Calculated properties

Formula, Space group, Case, Theory, Density of states within about 0.4 eV of the Fermi level [states/eV per atom], Spin polarisation near the Fermi level [%], Net spin moment of the cell [μB], Largest spin moment on one atom [μB]
CoFe3, #166, "zinc-on-cobalt substitution, 12.5% Zn substitution", LDA, 1.079, -3.64, 63.28, 2.177